PBE0-D3(BJ) run on gas-phase reaction La(mmp)3 → La(mmp)2 + mmp, mmp: 1-methoxy-2-methyl-2-propoxo finished: shortest La-O distance to the leaving ligand in the reactant = 2.227 Å, longest La-O distance to the leaving ligand in the reactant = 2.716 Å, total Wiberg-Mayer bond order to the leaving ligand = 0.99, Bader charge on the leaving ligand in the reactant = -0.74 e, electronic dissociation energy to unrelaxed fragments = 535 kJ/mol